Simulation summary

| compound | space group | theory | result |
|---|---|---|---|
| rhombohedral Pd₃Tl₂Se₂ | R3̄m | r2SCAN | volume 21 Å³ per atom |
| cubic TcH₂ | Fm3̄m | r2SCAN | energy of formation 0.2 eV per atom |
| hexagonal LaPtSb | P6₃mc | r2SCAN | energy of formation -1.3 eV per atom |
| monoclinic dimercury sulfate (Hg₂SO₄) | C2/c | r2SCAN+rVV10 | density 6.82 g/cm³; energy above competing phases 29 meV/atom; cohesive energy 3.33 eV/atom |
| tetragonal Cu₂PdWSe₄ | P4̄2m | r2SCAN | computed band gap 0.9 eV |
| RbSeO2F | P31 | at 0 K, r2SCAN | largest clamped Pockels coefficient r 7.45 pm/V; clamped n³r in the best direction 32.5 pm/V; largest clamped n³r over the permittivity along the field 4.49 pm/V |
| hexagonal La₃MgSb₅ | P6₃/mcm | r2SCAN+rVV10 | density 6.86 g/cm³; energy above competing phases 63 meV/atom; cohesive energy 4.23 eV/atom; states at Fermi level 0.57 per eV per atom |
| cubic Pd₆CdPb | Fm3̄m | PBEsol | volume 16 Å³ per atom |